First-principles data

GGA-PBEsol gives LaScO (No. 129) a DOS within ~0.2 eV of E_F of 1.253 states/eV per atom, a Hill shear modulus of 20.39 GPa, a Hill-averaged Young's modulus of 54.18 GPa, an elastic stiffness constant C11 of 88.16 GPa, an elastic stiffness constant C12 of 45.09 GPa and an elastic stiffness constant C13 of 31.98 GPa. r²SCAN gives Ca₂Rh (No. 140) a DOS within ~0.2 eV of E_F of 0.551 states/eV per atom and an energy relative to the Fm3̄m phase of -102.0 meV/atom. vdW-DF predicts that Ti₃CoIr₂Si₃ (No. 156) has a DOS within ~0.2 eV of E_F of 0.689 states/eV per atom. PBEsol+SOC predicts that HgAt (No. 225) has a DOS within ~0.2 eV of E_F of 0.612 states/eV per atom and an average electron speed at the Fermi level of 6.804 10⁵ m/s. WC predicts that Sc2TiIn (P4/mmm) has a DOS within ~0.2 eV of E_F of 1.247 states/eV per atom and an average electron speed at the Fermi level of 2.708 10⁵ m/s. HSE gives La₅As₄Bi (No. 139) (-3% uniaxial strain parallel to [110]) a DOS within ~0.2 eV of E_F of 0.044 states/eV per atom. mBEEF gives Mo4CrMn3 (P4/mmm) (remark: doubtful) a DOS within ~0.2 eV of E_F of 0.916 states/eV per atom, a near-E_F spin polarization of 34.91 % and a maximum atom-resolved spin moment of 2.859 Bohr magnetons. r²SCAN predicts that YAuPd₄ (No. 216) (remark: doubtful) has a DOS within ~0.2 eV of E_F of 0.565 states/eV per atom. r2SCAN+D3(BJ) gives IrTeBr (Pmmn) a DOS within ~0.2 eV of E_F of 0.135 states/eV per atom. r2SCAN+rVV10 predicts that Ca₄Ni₄Pb (No. 12) has a DOS within ~0.2 eV of E_F of 0.598 states/eV per atom. AM05 gives Zr₅C₄O (No. 71) a DOS within ~0.2 eV of E_F of 0.212 states/eV per atom. N12 gives La₂OsFeSi₄ (No. 38) a DOS within ~0.2 eV of E_F of 0.638 states/eV per atom. r2SCAN-L predicts that Zr2Ti2BiSb (I4mm) has a DOS within ~0.2 eV of E_F of 0.683 states/eV per atom. GGA-PBEsol gives La₂P (No. 139) (biaxial ε_∥ = -2.25%, (001) plane) a DOS within ~0.2 eV of E_F of 1.202 states/eV per atom, an energy difference ΔE with respect to the unstrained lattice of 11.09 meV/atom and a direction-averaged in-plane stress σ_ip (positive for tension) of -3.116 GPa. HSE gives Ag₄TeS₅ (No. 87) (pressure: 5 GPa) a DOS within ~0.2 eV of E_F of 0.384 states/eV per atom. LDA (VWN) predicts that TiMnSb (No. 129) (+3.38% [001]/[100] shear strain) has a DOS within ~0.2 eV of E_F of 0.546 states/eV per atom. TPSS gives SnWMoS₆ (No. 156) a DOS within ~0.2 eV of E_F of 0.274 states/eV per atom. optB88-vdW gives Co₂Ga₂Se₅ (No. 164) (pressure: 4.5 GPa) (remark: doubtful) a DOS within ~0.2 eV of E_F of 0.340 states/eV per atom. HSE03 predicts that Au5Cu3 (I4mm) (at 8 GPa) has a DOS within ~0.2 eV of E_F of 0.228 states/eV per atom. GGA-PBEsol predicts that MnPt4Co5 (P4/m) (remark: doubtful) has a DOS within ~0.2 eV of E_F of 1.287 states/eV per atom and a maximum atom-resolved spin moment of 3.022 Bohr magnetons. PBEsol+SOC gives LaCoSi (No. 129) a DOS within ~0.2 eV of E_F of 0.513 states/eV per atom, a maximum atom-resolved spin moment of 0.368 Bohr magnetons and a maximum absolute local orbital moment of 0.012 Bohr magnetons. PBEsol+D3 predicts that Mg₇In (No. 187) has a DOS within ~0.2 eV of E_F of 0.409 states/eV per atom. WC gives NiAs-type NbS (P63/mmc) (+3% uniaxial strain along [1-100]) a DOS within ~0.2 eV of E_F of 0.654 states/eV per atom and an average electron speed at the Fermi level of 5.220 10⁵ m/s. r²SCAN predicts that YZnGa (No. 187) has a DOS within ~0.2 eV of E_F of 0.529 states/eV per atom, an average electron speed at the Fermi level of 5.935 10⁵ m/s and an energy relative to the P63/mmc phase of 15.23 meV/atom.